We ran r²SCAN+rVV10 on the removal of one surface atom as GeCl(g) on Ge(100)-(2×1), with one OH and one H on each dimer, and every OH on the same side of the row, after replacing 2.3 OH per nm² by Cl (1.28 nm² cell) (remark: not checked against measurements; an upper bound) and found that its lowest removal energy found among the sites, with any ligands supplied by the surface is 4.87 eV.
When Br interstitial migration in tetragonal titanium trialuminide (TiAl3) in I4/mmm, #139 (at rest Br takes a site of Al and pushes that atom out, at the highest saddle for diffusion within the (001) plane, Br next to 3 Al and 2 Ti, host Al displaced off the lattice sites) is calculated with DFT-r2SCAN (remark: rough, from a coarse k-mesh), the relaxation volume ΔV_rel is 33.4 Å3.
We ran r²SCAN + Landauer transport on Si segregated to the Σ3 (111)[1-10] symmetric tilt GB in body-centred cubic W (interstitial, 2.87 solute atoms per nm²) (remark: this method missed its lab check on pure metals' clean boundaries; may not be converged) and found that its solute contribution to the specific grain boundary resistance is -0.090 fΩ m², its RA is 1.38 fΩ m², its average reflection probability R is 53.8 % and its area-normalised Landauer conductance, G/A is 0.3896 ×10¹⁵ S/m².
When antipolar orthorhombic (Pbca) ZrO2 with Sc on 12.5% of the cation sites and Mo on 6.25% of the cation sites (stress-free, one quasi-random Zr26Sc4Mo2O64 cell) is calculated with DFT-r2SCAN (remark: not checked against measurements), the smallest pseudocubic lattice constant is 5.030 angstrom, the intermediate pseudo-cubic cell parameter is 5.081 angstrom and the pseudocubic long-axis length is 5.253 angstrom.
When the dissociation of adsorbed Rh(CH2CHCH2)(CO)2 into adsorbed Rh(CH2CHCH)(CO)2 and adsorbed H on the Si-terminated (011) surface of MnP-type RhSi (b < a < c setting) precovered with 7.6 I per nm² (1.58 nm² cell) is calculated with r²SCAN+rVV10//rev-vdW-DF2 (remark: the same calculation in rev-vdW-DF2 missed its lab check on clean surfaces' barriers; the layer rearranges into a higher form than its reference, and a lower one may exist; only an estimate, as no saddle converged), the transition-state energy relative to the gas-phase reactant is 2.37 eV.
We ran rev-vdW-DF2//r²SCAN+rVV10 on atomic N adsorbed on α-quartz SiO2(10-10) with 7.6 vicinal silanols per nm² (coverage 0.76 per nm²) (remark: the same calculation in r2SCAN+rVV10 missed its lab check; at best metastable, as a reacted form is lower in r2SCAN+rVV10; a bond of the surface opens) and found that its E_ads (negative for stable adsorption) is -0.58 eV and its adsorption energy referenced to half a gas-phase N2 molecule is 4.57 eV.
We ran DFT-HSE06 on a substitutional vanadium impurity at the Zr site in monoclinic zirconium(IV) oxide (charge +2, spin 1/2, about C1 symmetry, nucleus: Zr with 7 O at 2.03 to 2.23 Å, 2.22 Å from the atom with the most spin) (remark: hardly checked against measurements for such a metal; a lower, rearranged state exists; the isotropic part lacks core polarization) and found that its ⁹¹Zr anisotropic hyperfine coupling constant b (A∥ = a + 2b) is -0.48 MHz.
We ran DFT-r2SCAN on a substitutional B impurity at the Si site paired with a substitutional B impurity at the Si site in 3C-carborundum (3C polytype, charge -1, Cs symmetry) and found that its mean bond length d_B–C over 3 bonds of the defect B that forms the shortest single B–C contact is 1.662 angstrom, its B–C bond length (4th shortest at the defect) is 1.673 angstrom and its total spin magnetic moment is 1 μ_B.
When a substitutional Rh impurity at the Ba site in rhombohedral barium metatitanate in R3m, #160 is calculated with r²SCAN with HSE06 band edges (remark: a charge may not be stable), the ZPL energy for hole capture by the 0 charge state is 2.51 eV, the relaxation energy E_rel (hole capture, initial charge 0) is 1.88 eV, the mean phonon energy of the q → q + 1 hole-capture transition with q = 0 is 30 meV, the lower limit of the Huang-Rhys parameter for hole capture at q = 0 is 62.4 and the classical barrier for nonradiative hole capture in charge state 0 is 0.05 eV.
When the reaction Rh(acac)(cod)* → Rh(acac)* + cod* on Rh(211) precovered with 11.2 H per nm² (1.78 nm² cell, acac: acetylacetonate, cod: 1,5-cyclooctadiene) is calculated with harmonic transition-state theory on r²SCAN+rVV10//rev-vdW-DF2 (remark: the same calculation in rev-vdW-DF2 missed its lab check on clean surfaces' barriers; a lower path may have been missed; only an estimate, as no saddle converged; the slab's lower magnetic state isn't used; may be too fast, as any rise to the separated fragments isn't counted), the log10 kf(200 °C) in s⁻¹ is -1.1, the log10 kf(300 °C) in s⁻¹ is 1.3, the log10 kf(400 °C) in s⁻¹ is 3.1 and the log10 of the unblocked reaction probability per gas-surface encounter at 300 °C (no blocking by the layer) is 0.0.
We ran DFT-HSE06 on a single aluminum vacancy near the interface of fully strained Al0.25Ga0.75N on (0001)-oriented GaN (3.5 Å into the Al0.25Ga0.75N from interface 2, the N face, (000-1), of GaN against Al0.25Ga0.75N, at a site bonded to 4 N, Fermi level at the VBM of GaN, against fcc Al) (remark: one site in one model; the defect moves or rebonds away from this site; a hybrid's energy for a metal is a doubtful reference; not checked against measurements) and found that its defect formation energy in charge state +4 is 7.21 eV, its defect formation energy in charge state +3 is 7.23 eV and its defect formation energy in charge state +2 is 8.09 eV.
We ran r²SCAN with HSE06 band edges on a substitutional Sr impurity at the Zn site in cubic MgSe8Zn7 in F-43m, #216 (an ordered alloy, on the 4b site with 4 Se neighbours at a mean 2.47 Å) and found that its only stable charge state q is 0.00 e.
When a single Al adatom on monolayer MoTe2 is calculated with transition-state theory on rev-vdW-DF2 with r²SCAN+rVV10's prefactor (remark: the same calculation in r2SCAN+rVV10 missed its lab check on barriers; the program warned about an electronic state; only a scale, as the barrier is under 3 kT), the jump rate per path along the easiest diffusion direction at 400 °C is 2.9e+11 s⁻¹.
We ran r²SCAN molecular dynamics on the recoil ejection of TiO4 from the surface of TiN (100) (bare starting surface, added oxygen coverage 8.4 nm⁻²) (kick along the outward normal to the group TiO4 as a whole with ligands that it shared with its neighbours, which has 1 Ti-N and 4 O-Ti bonds to the surface and whose Ti lies 0.25 Å below the highest atom, 0.71 nm² cell at 0 K, one trajectory after a recoil of 29.64 eV) and found that its TiO4 kinetic energy perpendicular to the surface at 7.59 fs is 23.86 eV, its TiO4 kinetic energy perpendicular to the surface at 16.56 fs is 16.26 eV, its TiO4 kinetic energy perpendicular to the surface at 26.88 fs is 10.78 eV, its TiO4 kinetic energy perpendicular to the surface at 39.61 fs is 6.30 eV, its TiO4 kinetic energy perpendicular to the surface at 58.99 fs is 3.20 eV and its TiO4 kinetic energy perpendicular to the surface at 81.07 fs is 1.84 eV.
When an In atom (bonded to 6 O at 2.07 to 2.58 Å) in amorphous In-Ga-Zn oxide (In:Ga:Zn = 5:1:6) (defect-free, quenched sample 6) is calculated with LAK on r²SCAN geometries (remark: such values missed their lab check, which had only other elements; a learned potential made the glass), the C_Q(¹¹⁵In) is 245 MHz.
When a Mg atom (bonded to 5 C, and to 2 Ni and Al of the surface) of adsorbed MgCp2 (with a ligand detached from its metal) on clean NiAl(110) (coverage 1.08 per nm²) is calculated with r²SCAN+rVV10 (remark: partly dissociated, with a bond stretched by over 18%), the d_min(Mg–C) is 2.36 angstrom, the longest Mg–C bond is 2.44 angstrom, the shortest Mg(adsorbate)–Ni(surface) bond length is 2.65 angstrom, the longest adsorbate–surface Mg–Ni bond is 2.87 angstrom, the bond length between adsorbate Mg and surface Al is 2.93 angstrom and the height h above the top non-H atom of the adsorbate-free slab is 2.2 angstrom.